{"formula": "RhY2Si2", "sg": "P4/mbm", "case": "(100) face, 9.7 Å slab", "xc": "PBEsol", "density of states within about 0.2 eV of the Fermi energy [states/eV per atom]": 0.742}